Mg/Ir(100), single adatom at a close-packed step / r2SCAN+rVV10 / first-neighbor distance to Ir at the foot of the step: 2.72 Å / net Bader charge at the bottom of the step: 1.53 e / magnitude of the Hirshfeld spin moment at the step's foot: 0.00 μ_B